Simulation summary

compound & space group & case & functional & remark & result \\
\hline
NbNaS$_{2}$ & P$\bar{6}$m2 & -3% biaxial strain parallel to (0001), zero out-of-plane strain & HSE06 & doubtful & hole mass (harmonic mean over directions) 0.650 m_e \\
MgSiO$_{3}$ & P2$_{1}$/c & ε$_{biax}$ = +2% in the (100) plane & r²SCAN+D3(BJ) & - & hole mass (harmonic mean over directions) 6.400 m_e; energy relative to the unstrained cell 4.913 meV/atom; mean in-plane stress, positive in tension 3.539 GPa \\
ZnMgTe$_{2}$ & Pm & - & r²SCAN & - & hole mass (harmonic mean over directions) 0.399 m_e \\
ilmenite-type ZnSiO$_{3}$ & - & ε$_{biax}$ = +1% in the (10$\bar{1}$0) plane & SG4 & doubtful & hole mass (harmonic mean over directions) 1.917 m_e \\